{"compound": "carbon", "space_group": "No. 227", "system": "Sn_C–V_C complex, lowest-energy configuration for each charge state", "method": "HSE06 hybrid DFT", "relaxation volume of the defect with charge -1, electron chemical potential at the VBM [Å^3]": 10.7, "relaxation volume of the defect with charge -1, electron chemical potential at the CBM [Å^3]": 9.9, "lowest (most negative or least positive) strain derivative of the formation energy among defect orientations, (001) biaxial tension, charge state -1, Fermi level at the valence band maximum [meV/%]": -582, "biaxial strain coefficient of the defect formation energy ((001) plane, tensile positive), highest value over all orientations, charge state -1, Fermi energy at the valence-band edge [meV/%]": -540, "strain derivative of the defect formation energy for uniaxial stress along [110] (tensile strain positive), charge state -1, EF at the VBM, minimum over defect orientations [meV/%]": -460, "maximum strain derivative of the defect formation energy over orientations, uniaxial tension along [110], charge state -1, Fermi level at the VBM [meV/%]": -116}
{"compound": "wurtzite gallium mononitride", "space_group": "No. 186", "system": "Fe_Ga–V_N complex, lowest-energy configuration for each charge state", "method": "r2SCAN meta-GGA", "remark": "not checked against measurements", "relaxation volume of the defect with charge +1, electron chemical potential at the VBM [Å^3]": -0.7, "relaxation volume of the defect with charge +1, electron chemical potential at the CBM [Å^3]": 5.0, "strain derivative of the defect formation energy, dE_f/dε, for biaxial tension in the (001) plane, q = +1, EF at the VBM [meV/%]": -20, "strain derivative of the defect formation energy for uniaxial stress along [100] (tensile strain positive), charge state +1, EF at the VBM, minimum over defect orientations [meV/%]": -9, "maximum strain derivative of the defect formation energy over orientations, uniaxial tension along [100], charge state +1, Fermi level at the VBM [meV/%]": -2}
{"compound": "c-boron monoarsenide", "system": "Si_B–V_B complex, lowest-energy configuration for each charge state", "method": "r2SCAN meta-GGA", "remark": "not checked against measurements", "relaxation volume of the defect with charge -1, electron chemical potential at the VBM [Å^3]": 11.2, "relaxation volume of the defect with charge -1, electron chemical potential at the CBM [Å^3]": 12.3, "lowest (most negative or least positive) strain derivative of the formation energy among defect orientations, (001) biaxial tension, charge state -1, Fermi level at the valence band maximum [meV/%]": -165, "biaxial strain coefficient of the defect formation energy ((001) plane, tensile positive), highest value over all orientations, charge state -1, Fermi energy at the valence-band edge [meV/%]": -123, "strain derivative of the defect formation energy for uniaxial stress along [110] (tensile strain positive), charge state -1, EF at the VBM, minimum over defect orientations [meV/%]": -114, "maximum strain derivative of the defect formation energy over orientations, uniaxial tension along [110], charge state -1, Fermi level at the VBM [meV/%]": -7}
{"compound": "ZB gallium monoarsenide", "system": "As_Ga–Mg_Ga complex, lowest-energy configuration for each charge state", "method": "HSE06 hybrid DFT", "relaxation volume of the defect with charge +1, electron chemical potential at the VBM [Å^3]": 11.3, "relaxation volume of the defect with charge +1, electron chemical potential at the CBM [Å^3]": 30.0, "lowest (most negative or least positive) strain derivative of the formation energy among defect orientations, (001) biaxial tension, charge state +1, Fermi level at the valence band maximum [meV/%]": -64, "biaxial strain coefficient of the defect formation energy ((001) plane, tensile positive), highest value over all orientations, charge state +1, Fermi energy at the valence-band edge [meV/%]": -56, "strain derivative of the defect formation energy for uniaxial stress along [110] (tensile strain positive), charge state +1, EF at the VBM, minimum over defect orientations [meV/%]": -31, "maximum strain derivative of the defect formation energy over orientations, uniaxial tension along [110], charge state +1, Fermi level at the VBM [meV/%]": -26}
{"compound": "monoclinic zirconium(IV) oxide", "space_group": "No. 14", "system": "Nb_Zr–V_O complex, lowest-energy configuration for each charge state", "method": "DD-r2SCAN", "remark": "not checked against measurements", "defect relaxation volume for q = 0 [Å^3]": -3.2}
{"compound": "4H-carborundum", "system": "S_C–V_Si complex, lowest-energy configuration for each charge state", "method": "DD-r2SCAN", "remark": "not checked against measurements", "relaxation volume of the defect with charge -1, electron chemical potential at the VBM [Å^3]": 8.1, "relaxation volume of the defect with charge -1, electron chemical potential at the CBM [Å^3]": 7.6, "strain derivative of the defect formation energy, dE_f/dε, for biaxial tension in the (001) plane, q = -1, EF at the VBM [meV/%]": -145, "strain derivative of the defect formation energy for uniaxial stress along [100] (tensile strain positive), charge state -1, EF at the VBM, minimum over defect orientations [meV/%]": -76, "maximum strain derivative of the defect formation energy over orientations, uniaxial tension along [100], charge state -1, Fermi level at the VBM [meV/%]": -35}
{"compound": "cubic indium monophosphide", "space_group": "No. 216", "system": "Be_In–Sn_In complex, lowest-energy configuration for each charge state", "method": "DD-r2SCAN", "defect relaxation volume for q = 0 [Å^3]": -24.2, "minimum dE_f/dε over defect orientations for biaxial tensile strain in the (001) plane, charge state 0 [meV/%]": 96, "largest (most positive or least negative) strain derivative of the formation energy among defect orientations, (001) biaxial tension, q = 0 [meV/%]": 102, "strain sensitivity of the defect formation energy under [110] uniaxial tensile stress, signed minimum over orientations (q = 0) [meV/%]": 47, "strain derivative of the defect formation energy for uniaxial stress along [110] (tensile strain positive), charge state 0, maximum over defect orientations [meV/%]": 50}
{"compound": "diamond-cubic germanium", "system": "V_Ge–Hᵢ complex, lowest-energy configuration for each charge state", "method": "DD-r2SCAN", "remark": "the spin is unsure", "relaxation volume of the defect with charge -1, electron chemical potential at the VBM [Å^3]": -8.8, "relaxation volume of the defect with charge -1, electron chemical potential at the CBM [Å^3]": -16.6, "strain derivative of the defect formation energy, dE_f/dε, for biaxial tension in the (001) plane, q = -1, EF at the VBM [meV/%]": 53, "strain derivative of the defect formation energy for uniaxial stress along [110] (tensile strain positive), charge state -1, EF at the VBM, minimum over defect orientations [meV/%]": -1, "maximum strain derivative of the defect formation energy over orientations, uniaxial tension along [110], charge state -1, Fermi level at the VBM [meV/%]": 53}
{"compound": "monoclinic HfO2", "space_group": "P21/c", "system": "La on Hf's site next to a vacancy of O, in its lowest form at each charge", "method": "DD-r2SCAN", "remark": "not checked against measurements", "relaxation volume of the defect with charge +1, electron chemical potential at the VBM [Å^3]": 7.1, "relaxation volume of the defect with charge +1, electron chemical potential at the CBM [Å^3]": 8.3, "strain derivative of the defect formation energy, dE_f/dε, for biaxial tension in the (001) plane, q = +1, EF at the VBM [meV/%]": -137, "rate of change of formation energy with axial tensile strain, stress applied along [100] only, charge +1, electron chemical potential at the valence band maximum [meV/%]": 4}
{"compound": "c-boron nitride", "system": "Mg_B–Mg_B complex, lowest-energy configuration for each charge state", "method": "HSE06 hybrid DFT", "remark": "not checked against measurements", "relaxation volume of the defect with charge -1, electron chemical potential at the VBM [Å^3]": 20.1, "relaxation volume of the defect with charge -1, electron chemical potential at the CBM [Å^3]": 19.6, "lowest (most negative or least positive) strain derivative of the formation energy among defect orientations, (001) biaxial tension, charge state -1, Fermi level at the valence band maximum [meV/%]": -836, "biaxial strain coefficient of the defect formation energy ((001) plane, tensile positive), highest value over all orientations, charge state -1, Fermi energy at the valence-band edge [meV/%]": -702, "strain derivative of the defect formation energy for uniaxial stress along [110] (tensile strain positive), charge state -1, EF at the VBM, minimum over defect orientations [meV/%]": -461, "maximum strain derivative of the defect formation energy over orientations, uniaxial tension along [110], charge state -1, Fermi level at the VBM [meV/%]": -247}
{"compound": "ordered Hf₀.₅Zr₀.₅O₂", "space_group": "No. 7", "system": "N_O–N_O complex, ordered phase of the alloy, minimum-energy defect configuration at each q", "method": "r2SCAN meta-GGA", "remark": "not checked against measurements", "relaxation volume of the defect with charge +3, electron chemical potential at the VBM [Å^3]": 11.8, "relaxation volume of the defect with charge +3, electron chemical potential at the CBM [Å^3]": 18.1}
{"compound": "sapphire (aluminum(III) oxide)", "system": "C_Al–Mg_Al complex, lowest-energy configuration for each charge state", "method": "HSE06 hybrid DFT", "remark": "not checked against measurements", "relaxation volume of the defect with charge -1, electron chemical potential at the VBM [Å^3]": 3.9, "relaxation volume of the defect with charge -1, electron chemical potential at the CBM [Å^3]": -4.3}
{"compound": "trinickel aluminide", "space_group": "No. 221", "system": "Sᵢ, lowest-energy site, S coordinated by 6 Ni", "method": "r2SCAN meta-GGA", "remark": "run without spin, though r2SCAN would give the crystal moments; rough, from a coarse k-mesh", "V_rel [Å^3]": 19.9}
{"compound": "cubic Sc2O3", "space_group": "Ia-3", "system": "Zr on Sc's site next to Zr on Sc's site, in its lowest form at each charge", "method": "DD-r2SCAN", "remark": "not checked against measurements", "defect relaxation volume for q = 0 [Å^3]": 5.9, "minimum dE_f/dε over defect orientations for biaxial tensile strain in the (001) plane, charge state 0 [meV/%]": -88, "largest (most positive or least negative) strain derivative of the formation energy among defect orientations, (001) biaxial tension, q = 0 [meV/%]": -69, "strain sensitivity of the defect formation energy under [110] uniaxial tensile stress, signed minimum over orientations (q = 0) [meV/%]": -52, "strain derivative of the defect formation energy for uniaxial stress along [110] (tensile strain positive), charge state 0, maximum over defect orientations [meV/%]": -15}
{"compound": "B1 tantalum(IV) carbide", "system": "Be_Ta", "method": "r2SCAN meta-GGA", "remark": "not checked against measurements", "V_rel [Å^3]": -2.6, "slope of the defect formation energy versus biaxial strain in the (001) plane (tensile positive) [meV/%]": 90, "∂E_form/∂ε for [100] uniaxial loading with free lateral relaxation, tensile strain positive [meV/%]": 38}
{"compound": "alpha-quartz silicon(IV) oxide", "system": "C_Si–N_O complex, lowest-energy configuration for each charge state", "method": "DD-r2SCAN", "remark": "not checked against measurements", "relaxation volume of the defect with charge -1, electron chemical potential at the VBM [Å^3]": -24.5, "relaxation volume of the defect with charge -1, electron chemical potential at the CBM [Å^3]": -45.1, "strain derivative of the defect formation energy, dE_f/dε, for biaxial tension in the (001) plane, q = -1, EF at the VBM [meV/%]": 88, "strain derivative of the defect formation energy for uniaxial stress along [100] (tensile strain positive), charge state -1, EF at the VBM, minimum over defect orientations [meV/%]": 8, "maximum strain derivative of the defect formation energy over orientations, uniaxial tension along [100], charge state -1, Fermi level at the VBM [meV/%]": 53}
{"compound": "elemental silicon-I", "system": "S_Si–Se_Si complex, lowest-energy configuration for each charge state", "method": "HSE06 hybrid DFT", "relaxation volume of the defect with charge +1, electron chemical potential at the VBM [Å^3]": 4.7, "relaxation volume of the defect with charge +1, electron chemical potential at the CBM [Å^3]": 1.9, "strain derivative of the defect formation energy, dE_f/dε, for biaxial tension in the (001) plane, q = +1, EF at the VBM [meV/%]": -36, "strain derivative of the defect formation energy for uniaxial stress along [110] (tensile strain positive), charge state +1, EF at the VBM, minimum over defect orientations [meV/%]": -59, "maximum strain derivative of the defect formation energy over orientations, uniaxial tension along [110], charge state +1, Fermi level at the VBM [meV/%]": 25}
{"compound": "CuAu-I ordered InGaAs2", "space_group": "P-4m2", "system": "S on As's site next to a vacancy of Ga, an ordered alloy, in its lowest form at each charge", "method": "HSEsol", "remark": "not checked against measurements", "relaxation volume of the defect with charge -2, electron chemical potential at the VBM [Å^3]": -17.7, "relaxation volume of the defect with charge -2, electron chemical potential at the CBM [Å^3]": -48.3, "strain derivative of the defect formation energy, dE_f/dε, for biaxial tension in the (001) plane, q = -2, EF at the VBM [meV/%]": 113, "strain coefficient of the formation energy (tension positive) for uniaxial loading along [100] of the tetragonal cell with free lateral relaxation, most negative or least positive over orientations, charge -2, Fermi level at EV [meV/%]": 41, "formation energy change per unit tensile strain under uniaxial stress along [100] (tetragonal axes), highest value over orientations, q = -2, EF at the valence band maximum [meV/%]": 70}
{"compound": "zircon-type ZrSiO₄", "system": "P_Si–V_O complex, lowest-energy configuration for each charge state", "method": "DD-r2SCAN", "remark": "not checked against measurements", "relaxation volume of the defect with charge +1, electron chemical potential at the VBM [Å^3]": -3.9, "relaxation volume of the defect with charge +1, electron chemical potential at the CBM [Å^3]": 0.4, "strain derivative of the defect formation energy, dE_f/dε, for biaxial tension in the (001) plane, q = +1, EF at the VBM [meV/%]": 27, "strain derivative of the defect formation energy for uniaxial stress along [100] (tensile strain positive), charge state +1, EF at the VBM, minimum over defect orientations [meV/%]": 4, "maximum strain derivative of the defect formation energy over orientations, uniaxial tension along [100], charge state +1, Fermi level at the VBM [meV/%]": 22}
{"compound": "rhombohedral perovskite lanthanum aluminium oxide", "system": "Ca_La–Ca_La complex, lowest-energy configuration for each charge state", "method": "HSEsol", "remark": "rough, as the host's stress is far from linear; not checked against measurements", "defect relaxation volume for q = 0 [Å^3]": -0.4, "biaxial strain coefficient of the formation energy, (001) plane, tensile strain positive, charge state q = 0 [meV/%]": 66, "strain sensitivity of the defect formation energy under [100] uniaxial tensile stress, signed minimum over orientations (q = 0) [meV/%]": -51, "strain derivative of the defect formation energy for uniaxial stress along [100] (tensile strain positive), charge state 0, maximum over defect orientations [meV/%]": 90}
{"compound": "wurtzite aluminium nitride", "space_group": "No. 186", "system": "C_N–Y_Al complex, lowest-energy configuration for each charge state", "method": "r2SCAN meta-GGA", "remark": "not checked against measurements", "defect relaxation volume for q = 0 [Å^3]": 15.6, "biaxial strain coefficient of the formation energy, (001) plane, tensile strain positive, charge state q = 0 [meV/%]": -418, "dE_f/dε (uniaxial stress ∥ [100], tensile ε > 0, q = 0) [meV/%]": -149}
{"compound": "zirconium disilicide", "space_group": "No. 63", "system": "one B atom captured by the Si monovacancy, energetically preferred Si site, 2 Si in the coordination shell of B", "method": "r2SCAN meta-GGA", "remark": "rough, from a coarse k-mesh", "V_rel [Å^3]": -8.3}
{"compound": "Si2N2O", "space_group": "Cmc21", "system": "Al on Si's site next to B on Si's site, in its lowest form at each charge", "method": "DD-r2SCAN", "remark": "not checked against measurements", "relaxation volume of the defect with charge -1, electron chemical potential at the VBM [Å^3]": -0.2, "relaxation volume of the defect with charge -1, electron chemical potential at the CBM [Å^3]": -10.4}
{"compound": "cubic yttrium sesquioxide", "system": "Al_Y–Oᵢ complex, lowest-energy configuration for each charge state", "method": "r2SCAN meta-GGA", "remark": "not checked against measurements", "relaxation volume of the defect with charge -2, electron chemical potential at the VBM [Å^3]": 6.4, "relaxation volume of the defect with charge -2, electron chemical potential at the CBM [Å^3]": -2.3, "lowest (most negative or least positive) strain derivative of the formation energy among defect orientations, (001) biaxial tension, charge state -2, Fermi level at the valence band maximum [meV/%]": -83, "biaxial strain coefficient of the defect formation energy ((001) plane, tensile positive), highest value over all orientations, charge state -2, Fermi energy at the valence-band edge [meV/%]": -41, "strain derivative of the defect formation energy for uniaxial stress along [110] (tensile strain positive), charge state -2, EF at the VBM, minimum over defect orientations [meV/%]": -91, "maximum strain derivative of the defect formation energy over orientations, uniaxial tension along [110], charge state -2, Fermi level at the VBM [meV/%]": 45}